Simulation summary

| Compound | System | Functional | ⁶⁹Ga quadrupolar coupling constant C$_{Q}$ [MHz] | Spin density integrated over the atom's Voronoi cell [electrons] |
|---|---|---|---|---|
| hexagonal GaN | Mn on the Ga site paired with F on the N site, charge -1, spin 5/2, about C1 symmetry, nucleus: Ga with 4 N at 1.91 to 1.97 Å, 3.15 Å from the atom with the most spin | r2SCAN on HSE06 geometries | -10.0 | 0.012 |